Computed values

Ag$_5$Ca$_6$Sn (space group Immm, #71) by r²SCAN → elastic constant (C11) 72.7 GPa, elastic constant (C12) 29.3 GPa, elastic constant (C13) 20.3 GPa, elastic constant (C22) 68.8 GPa, elastic constant (C23) 29.3 GPa, elastic constant (C33) 71.2 GPa
Al$_2$S$_2$Se (space group I4$_1$md, #109) by r2SCAN+rVV10 → elastic constant (C11) 81.6 GPa, elastic constant (C12) 11.9 GPa, elastic constant (C13) 15.8 GPa, elastic constant (C33) 56.7 GPa, elastic constant (C44) 25.1 GPa, elastic constant (C66) 13.1 GPa
Au$_2$RhZn (space group P4/mmm, #123) by r²SCAN → elastic constant (C11) 216 GPa, elastic constant (C12) 159 GPa, elastic constant (C13) 149 GPa, elastic constant (C33) 212 GPa, elastic constant (C44) 75.3 GPa, elastic constant (C66) 70.4 GPa
C$_{14}$H$_{14}$CoN$_2$O$_4$ (space group P$\bar{1}$, #2) by r2SCAN+rVV10 → elastic constant (C11) 14.8 GPa, elastic constant (C12) 14.9 GPa, elastic constant (C13) 15.0 GPa, elastic constant (C22) 28.5 GPa, elastic constant (C23) 23.6 GPa, elastic constant (C33) 82.8 GPa
Pd$_3$RhSi$_4$ (space group Pm, #6) by r²SCAN → elastic constant (C11) 289 GPa, elastic constant (C12) 141 GPa, elastic constant (C13) 109 GPa, elastic constant (C22) 200 GPa, elastic constant (C23) 159 GPa, elastic constant (C33) 288 GPa
C$_7$H$_7$N$_2$O$_8$Pr (space group P$\bar{1}$, #2) by r2SCAN+rVV10 → elastic constant (C44) 15.2 GPa, elastic constant (C55) 20.2 GPa, elastic constant (C66) 13.7 GPa, elastic constant (C14) -1.5 GPa, elastic constant (C15) 5.4 GPa, elastic constant (C16) -10.8 GPa
Be$_3$BrLi$_4$O$_{12}$P$_3$ sodalite by r²SCAN → elastic constant (C11) 123 GPa, elastic constant (C12) 48.4 GPa, elastic constant (C44) 54.2 GPa
Hf$_5$N$_6$Ti (space group C2/m, #12) by r²SCAN → elastic constant (C11) 487 GPa, elastic constant (C12) 156 GPa, elastic constant (C13) 193 GPa, elastic constant (C22) 488 GPa, elastic constant (C23) 186 GPa, elastic constant (C33) 456 GPa
BaGa2AlGe (space group Imm2) by r²SCAN → elastic constant (C11) 78.7 GPa, elastic constant (C12) 43.5 GPa, elastic constant (C13) 44.8 GPa, elastic constant (C22) 79.6 GPa, elastic constant (C23) 35.8 GPa, elastic constant (C33) 78.2 GPa
B$_2$O$_6$SrZr (space group R$\bar{3}$, #148) by r²SCAN → elastic constant (C11) 243 GPa, elastic constant (C12) 78.0 GPa, elastic constant (C13) 76.4 GPa, elastic constant (C33) 113 GPa, elastic constant (C44) 36.7 GPa, elastic constant (C14) 16.8 GPa
C$_2$ClCsN$_2$Ni (space group I4/mmm, #139) by r²SCAN → elastic constant (C11) 98.5 GPa, elastic constant (C12) 71.8 GPa, elastic constant (C13) 9.4 GPa, elastic constant (C33) 30.1 GPa, elastic constant (C44) 6.1 GPa, elastic constant (C66) 49.0 GPa
As$_2$CuYZn (space group P3m1, #156) by r²SCAN → elastic constant (C11) 169 GPa, elastic constant (C12) 48.7 GPa, elastic constant (C13) 46.3 GPa, elastic constant (C33) 159 GPa, elastic constant (C44) 16.6 GPa, elastic constant (C14) 4.7 GPa